DFT results

* 4H-carborundum, Ga_{Si}, 4H structure, h site of the Si sublattice, defect charge -1, 1 × 10^20 defects per cm³, scattering by free carriers omitted: PBEsol (partly with r2SCAN force constants) + T-matrix and Boltzmann transport (remark: the same calculation in r2SCAN missed its lab check on dopants that give free carriers; the defect's scattering is probably a little low; from a small supercell, whose images affect the defect strongly) mean defect scattering rate of 2 THz phonons 0.25 ns⁻¹, mean defect scattering rate of 3 THz phonons 2.0 ns⁻¹, mean defect scattering rate of 4 THz phonons 13 ns⁻¹, mean defect scattering rate of 6 THz phonons 290 ns⁻¹, mean defect scattering rate of 8 THz phonons 76 ns⁻¹, mean defect scattering rate of 12 THz phonons 66 ns⁻¹